compound  space group  system  method  formation energy at the VBM for charge state +1 [eV]  formation energy at the VBM for charge state 0 [eV]  formation energy at the VBM for charge state -1 [eV]
BaCu2GeSe4  P3121  Cr on the Cu site (Cr_Cu), at the defect's most favorable μ limit  r2SCAN+rVV10 with HSE06 band edges  0.77  1.46  3.52
α-quartz germanium dioxide  -  As on the Ge site (As_Ge), at the defect's most favorable μ limit  r2SCAN with HSE06 band edges  -3.03  1.44  5.28